Calculated properties

Nb₄N₃ (I4/mmm), migration of the Cl interstitial, Cl kicks out N and takes its lattice site en route
functional: r2SCAN meta-GGA
remark: not checked against measurements; the small cell strains the saddle, raising its energy; a lower path may have been missed
3D migration energy barrier Em without zero-point correction: 4.12 eV
Em (3D diffusion, with ZPE): 4.12 eV

ZrN (Fm3̄m), migration of the O interstitial
functional: r2SCAN meta-GGA
remark: not checked against measurements
3D migration energy barrier Em without zero-point correction: 2.37 eV
Em (3D diffusion, with ZPE): 2.33 eV

Ta4N3 (I4/mmm), F migration by the interstitial mechanism, on the way F takes a site of N and pushes that atom out
functional: r2SCAN meta-GGA
remark: not checked against measurements
3D migration energy barrier Em without zero-point correction: 2.51 eV
Em (3D diffusion, with ZPE): 2.51 eV

Ta₅N₆ (P6₃/mcm), migration of the C interstitial, stable configuration: substitutional C on the N sublattice plus the ejected N atom
functional: PBEsol on rescaled r2SCAN geometries
remark: not checked against measurements; the real crystal is probably full of vacancies, unlike this ideal one
3D migration energy barrier Em without zero-point correction: 3.70 eV
migration energy Em for three-dimensional diffusion including r2SCAN ZPE: 3.68 eV

Al₂Pt (Fm3̄m), migration of the Cl interstitial, stable configuration: substitutional Cl on the Pt sublattice plus the ejected Pt atom
functional: r2SCAN+rVV10 on rescaled r2SCAN geometries
remark: not checked against measurements; the lowest interstitial has a host atom off its site, which may take a high barrier to reach; in the undisturbed crystal it would dissolve less, bind to vacancies much more strongly and perhaps move faster; an unconverged hop may be higher; reaching this path from the most stable site may cost more
3D migration energy barrier Em without zero-point correction: 2.33 eV
migration energy Em for three-dimensional diffusion including r2SCAN ZPE: 2.34 eV

VN (P6̄m2), migration of the F interstitial, F kicks out N and takes its lattice site en route
functional: r2SCAN meta-GGA
remark: not checked against measurements; a lower path may have been missed
3D migration energy barrier Em without zero-point correction: 4.05 eV
Em (3D diffusion, with ZPE): 4.00 eV

MoN (Pnma), migration of the B interstitial, stable configuration: substitutional B on the N sublattice plus the ejected N atom
functional: RPBE on rescaled r2SCAN geometries
remark: not checked against measurements
3D migration energy barrier Em without zero-point correction: 2.37 eV
migration energy Em for three-dimensional diffusion including r2SCAN ZPE: 2.34 eV